Simulation summary

the reaction Rh(C2H4)2(acac)* + H* → Rh(C2H4)2* + Hacac* on Rh(100) (Hacac: acetylacetone (enol), acac: acetylacetonate) was studied in harmonic transition-state theory on r2SCAN+rVV10//rev-vdW-DF2 (remark: the same calculation in rev-vdW-DF2 missed its lab check on barriers; the saddle is only one stage's, and another may be higher; DFT didn't follow the whole path), where its log₁₀(k1/s⁻¹), forward step, per site with θ = 1 for each adsorbed reactant, T = 200 °C equals -2.0, its log₁₀(k1/s⁻¹), forward step, per site with θ = 1 for each adsorbed reactant, T = 300 °C equals 0.8, its log₁₀(k1/s⁻¹), forward step, per site with θ = 1 for each adsorbed reactant, T = 400 °C equals 2.8 and its log10(k_rev/s⁻¹) at 300 °C, per site at unit coverages equals -5.4.